{"compound": "ZrN", "space_group": "Fm3̄m, no. 225", "system": "under a constant hydrostatic tension of 2 GPa, in shear on (110) along [1-10], other stresses relaxed, stress and strain counted from the hydrostatic state", "method": "r2SCAN meta-GGA", "remark": "past the first instability in r2SCAN", "shortest Zr-N distance (among the unstrained crystal's neighbours, at the highest stress) [Å]": 2.18, "longest Zr-N distance (among the unstrained crystal's neighbours, at the highest stress) [Å]": 2.57}